GGA-PBEsol run on In2GaYN4 [Pm] finished: mean electron effective mass = 0.12 electron masses
GGA-PBE run on GeSiN2O [P21] finished: mean electron effective mass = 0.42 electron masses
PBE+D3(BJ) run on ZnCl2 [R-3m] finished: mean electron effective mass = 0.37 electron masses
GGA-PBE run on SrPbSnTiO6 [I-4] finished: mean electron effective mass = 0.65 electron masses
GLLB-SC run on LiAgNb2O6 [R3], ε_biax = +3.6% in the (0001) plane (remark: doubtful) finished: mean electron effective mass = 2.12 electron masses
mBJ run on GaAl6P7 [Cm] (remark: doubtful) finished: mean electron effective mass = 0.37 electron masses
mBJ run on AgHgAsS3 [Cc], +1% biaxial strain in the (001) plane finished: mean electron effective mass = 0.54 electron masses
GGA-PBE run on Pb2SnSe4 [Ama2] finished: mean electron effective mass = 0.48 electron masses